With r2SCAN+SOC, we obtain for Rb₂GdScS₄ [P-3m1] a Gd orbital moment for magnetization along the a axis of 0.017 Bohr magnetons and an orbital contribution to the Gd magnetic moment with spins oriented along [0.05 0.10 1] of 0.017 Bohr magnetons.

With r2SCAN+SOC, we obtain for CsFeMo₂O₈ [P-3m1] a Fe orbital moment for magnetization along the a axis of 0.010 Bohr magnetons and an orbital contribution to the Fe magnetic moment with spins oriented along [0.50 1 0.08] of 0.010 Bohr magnetons.

With r2SCAN+SOC, we obtain for CrMn₂FeN [P4/mmm] an orbital moment of Cr for c-axis magnetisation of -0.020 Bohr magnetons, an orbital moment of Mn for c-axis magnetisation of 0.006 Bohr magnetons, an orbital moment of Fe for c-axis magnetisation of 0.043 Bohr magnetons, a Cr orbital moment for magnetization along the a axis of -0.018 Bohr magnetons and a Mn orbital moment for magnetization along the a axis of 0.010 Bohr magnetons.

Calculations on ScFePd₄Ga₂ [P4/mmm] with r2SCAN+SOC yield an orbital moment of Fe for c-axis magnetisation of 0.043 Bohr magnetons and a Fe orbital moment for magnetization along the a axis of 0.051 Bohr magnetons.

With r2SCAN+SOC, we obtain for CoRu3Ga4 [P4/mmm] a Co orbital moment for magnetization along the a axis of 0.049 Bohr magnetons.

Calculations on YFe2Ga2B [P4/mmm] with r2SCAN+SOC yield an orbital moment of Fe for c-axis magnetisation of 0.037 Bohr magnetons and a Fe orbital magnetic moment (spin quantization axis along [110]) of 0.050 Bohr magnetons.

Calculations on LaCo3B [Imma] with r2SCAN+SOC yield a La orbital moment for magnetization along the a axis of -0.018 Bohr magnetons, a B orbital moment for magnetization along the a axis of -0.003 Bohr magnetons, an orbital moment of La for c-axis magnetisation of -0.014 Bohr magnetons and an orbital moment of B for c-axis magnetisation of -0.003 Bohr magnetons.

With r2SCAN+SOC, we obtain for FeCoPt₂ [P4/mmm] an orbital moment of Fe for c-axis magnetisation of 0.068 Bohr magnetons, an orbital moment of Pt for c-axis magnetisation of 0.074 Bohr magnetons, a Fe orbital moment for magnetization along the a axis of 0.081 Bohr magnetons, a Co orbital moment for magnetization along the a axis of 0.073 Bohr magnetons and a Pt orbital moment for magnetization along the a axis of 0.078 Bohr magnetons.

Calculations on Ba₂Mn₂Bi₂O [P6₃/mmc] with r2SCAN+SOC yield an orbital moment of Mn for c-axis magnetisation of 0.055 Bohr magnetons and a Mn orbital magnetic moment (spin quantization axis along [120]) of 0.029 Bohr magnetons.

Calculations on NiPt₂Cu [I4/mmm] with r2SCAN+SOC yield an orbital moment of Pt for c-axis magnetisation of 0.058 Bohr magnetons, an orbital moment of Cu for c-axis magnetisation of -0.004 Bohr magnetons, a Ni orbital magnetic moment (spin quantization axis along [110]) of 0.021 Bohr magnetons, a Pt orbital magnetic moment (spin quantization axis along [110]) of 0.088 Bohr magnetons and a Cu orbital magnetic moment (spin quantization axis along [110]) of -0.006 Bohr magnetons.

Calculations on Ca₂Cr(PO₄)₂·2H₂O [P-1] with r2SCAN+SOC yield an orbital contribution to the Cr magnetic moment with spins oriented along [−0.06 −0.59 1] of -0.011 Bohr magnetons.

Calculations on NiAs-type CrSe with r2SCAN+SOC yield an orbital moment of Cr for c-axis magnetisation of -0.003 Bohr magnetons, an orbital moment of Se for c-axis magnetisation of 0.008 Bohr magnetons, a Cr orbital moment for magnetization along the a axis of -0.003 Bohr magnetons and a Se orbital moment for magnetization along the a axis of 0.007 Bohr magnetons.

Calculations on MgV(CO3)2 [R-3] with r2SCAN+SOC yield an orbital contribution to the V magnetic moment with spins oriented along [1 0.52 0.10] of -0.027 Bohr magnetons.

With r2SCAN+SOC, we obtain for MgCrPd₆ [P4/mmm] an orbital moment of Cr for c-axis magnetisation of 0.004 Bohr magnetons and a Cr orbital moment for magnetization along the a axis of 0.010 Bohr magnetons.

With r2SCAN+SOC, we obtain for La₂FeAgN [P4/mmm] a Fe orbital moment for magnetization along the a axis of 0.037 Bohr magnetons.

With r2SCAN+SOC, we obtain for Sr₂Mn₂Cu₁₅ [R-3m] an orbital moment of Mn for c-axis magnetisation of 0.009 Bohr magnetons and a Mn orbital moment for magnetization along the a axis of 0.009 Bohr magnetons.

Calculations on Zr2Fe2Ir2GaAl [P-4m2] with r2SCAN+SOC yield an orbital moment of Fe for c-axis magnetisation of 0.059 Bohr magnetons, a Fe orbital moment for magnetization along the a axis of 0.064 Bohr magnetons and an Ir orbital moment for magnetization along the a axis of 0.009 Bohr magnetons.

Calculations on Cr₂RhIr₅ [Amm2] with r2SCAN+SOC yield an orbital magnetic moment of rhodium with spins along the b axis of 0.021 Bohr magnetons and an orbital moment of Rh for c-axis magnetisation of 0.033 Bohr magnetons.

With r2SCAN+SOC, we obtain for Co4NiIr3 [C2/m] an orbital contribution to the Ni magnetic moment with spins oriented along [1 0 0.61] of 0.012 Bohr magnetons and an orbital contribution to the Ni magnetic moment with spins oriented along [−0.12 0 1] of 0.036 Bohr magnetons.

With r2SCAN+SOC, we obtain for CrNi₁₄Zn [P4/mmm] an orbital moment of Cr for c-axis magnetisation of 0.003 Bohr magnetons and a Cr orbital moment for magnetization along the a axis of 0.006 Bohr magnetons.

Calculations on Co₃Ir [Cmmm] with r2SCAN+SOC yield an orbital magnetic moment of iridium with spins along the b axis of 0.108 Bohr magnetons and an Ir orbital moment for magnetization along the a axis of 0.099 Bohr magnetons.

Calculations on Ti₃NbCo [C2/m] with r2SCAN+SOC yield an orbital contribution to the Co magnetic moment with spins oriented along [1 0 0.42] of 0.044 Bohr magnetons.

Calculations on EuGa₂As₂O₇ [R32] with r2SCAN+SOC yield an orbital moment of Eu for c-axis magnetisation of -0.015 Bohr magnetons and a Eu orbital moment for magnetization along the a axis of -0.010 Bohr magnetons.

Calculations on CrMn2SbN [P4/mmm] with r2SCAN+SOC yield an orbital moment of Cr for c-axis magnetisation of 0.010 Bohr magnetons, an orbital moment of Mn for c-axis magnetisation of 0.008 Bohr magnetons, an orbital moment of Sb for c-axis magnetisation of 0.006 Bohr magnetons, a Cr orbital moment for magnetization along the a axis of -0.011 Bohr magnetons and a Mn orbital moment for magnetization along the a axis of 0.020 Bohr magnetons.